Si, Mn at a substitutional site (Mn$_{Si}$), charge -2, spin 5/2, about Td symmetry, nucleus: Si with 3 Si at 2.33 Å and 1 Mn at 2.43 Å, 2.43 Å from the atom with the most spin, mean of 4 alike | DD-PBE0 on HSE06 geometries | integrated spin magnetization in the atom's Voronoi volume 0.050 electrons